According to mBEEF, PbBi₂TeSe₃ (P2/m) (remark: doubtful: it includes the strain energy of another functional's geometry) has an enthalpy of mixing ΔH_mix from the R-3m end members PbBi₂Te₄ and PbBi₂Se₄ of -6.890 meV per atom. According to HSE, Y substituting for Sc in ScIn3S6 (P21/m) (1 in 4) (remark: doubtful: it includes the strain energy of another functional's geometry) has a substitution energy E_sub of -0.96 eV. At the r²SCAN level, a (10-10)-oriented surface of Nb₃V₃Pt₂ (R32) (d_slab = 4.0 Å) shows an electron work function of 3.84 eV. At the rVV10 level, As substituting for S (site 4 of 4) in Ta2NbWS8 (Pmm2) (1 in 32) shows a substitution energy E_sub of 2.35 eV. At the r2SCAN+D3(BJ) level, In₅GaP₆ (Cm) shows a calculated widest band gap in the vicinity of the Fermi level of 1.071 eV and a calculated HOMO-LUMO energy gap ΔEHL of 1.071 eV. At the vdW-DF3-opt1 level, a film, in (11-20) orientation, of LaScP₂ (thickness ≈ 12 Å, indices referred to the ordered cell, Y substituted for the outermost La) shows a calculated Eg of 0.00 eV. At the r2SCAN+SOC level, a (11-20)-oriented surface of Ba₂AgSi (R3m) (d_slab = 9.1 Å) (remark: doubtful: it includes the strain energy of another functional's geometry) shows a surface energy γ of 0.55 J/m². According to r²SCAN, a (100)-oriented surface of V₂Sn (I4/mmm) (d_slab = 8.1 Å) has a surface energy γ of 2.05 J/m².